Calculated properties

Ru3CuSi2 (P4/mmm, no. 123) by optB88-vdW -> average DOS within approximately ±0.2 eV of the Fermi level 0.785 states/eV per atom
CsNa2LaI6 (R3, no. 146) by PET-OMAD-S (machine-learned potential) -> V/N 43.6 Å3/atom
MnFeZn4 (P4/mmm, no. 123), [100] axis strained by +1.6%, remaining dimensions unchanged by PET-OMat-S (machine-learned potential) -> lowest zone-centre optic mode frequency (negative when imaginary) 64.68 1/cm
K2Ca2SbBi (P4mm) by PBEsol+D3(BJ) (remark: doubtful) -> harmonic mean of the directional hole effective masses 2.524 m_e
Ca3In2O6 (I4/mmm, no. 139) by MACE-MPA-0 (machine-learned potential) -> V/N 15.2 Å3/atom
ordered ZnS0.8Te0.2 (I-4m2, no. 119) by PET-OMAD-S (machine-learned potential) (remark: without LO-TO splitting) -> ω_max(Γ) 313 1/cm
CaAuZn2Si (I4mm, no. 107) by MACE-MPA-0 (machine-learned potential) -> arithmetic mean of the Voigt and Reuss shear moduli 30.51 GPa, Young's modulus (Voigt–Reuss–Hill average) 80.07 GPa, stiffness matrix element C11 103.7 GPa, stiffness matrix element C12 37.41 GPa, stiffness matrix element C13 61.18 GPa, stiffness matrix element C33 129.2 GPa
Zn2Cd3SSe4 (Imm2, no. 44), (001) biaxial strain, ε = +0.75% by r2SCAN meta-GGA -> strain-induced change in total energy 0.503 meV per atom, mean in-plane stress σ_∥ (positive = tensile) 0.415 GPa
AcGaF6 (R-3m, no. 166), at 16 GPa by HSE06 hybrid DFT -> a-axis lattice constant 6.881 Å, c 6.722 Å, ρ_calc 7.424 g/cm^3, mean nearest-neighbour distance 1.931 Å, minimum first-shell distance around Ga 1.846 Å, longest Ga bond length in the first coordination shell 1.846 Å
TaVW2 (Imm2, no. 44) by TASK -> calculated E_gap 0.00 eV
ScRh2Si2 (Fmmm, no. 69) by DFT (PBEsol) -> V/N 15.2 Å3/atom
IrRu (R-3m, no. 166) by HISS+SOC -> average DOS within approximately ±0.2 eV of the Fermi level 0.671 states/eV per atom, Fermi-surface average of v_F 8.251 10⁵ m/s
Co2SbAsO2 (P21, no. 4) by SOGGA11-X -> calculated minimum direct band gap 3.888 eV
HfTa2Al4 (I4/mmm, no. 139) by SevenNet-0 (machine-learned potential) -> stiffness matrix element C11 176.4 GPa, stiffness matrix element C12 128.1 GPa, stiffness matrix element C13 97.15 GPa, stiffness matrix element C33 153.8 GPa, stiffness matrix element C44 -4.33 GPa
wurtz-stannite Cu2ZnSiS4 by r2SCAN meta-GGA -> enthalpy of formation -0.70 eV/atom
LaFClI (R3m), +1.5% biaxial strain in the (0001) plane, other dimensions held by rVV10 (remark: without LO-TO splitting) -> ω_max(Γ) 274 1/cm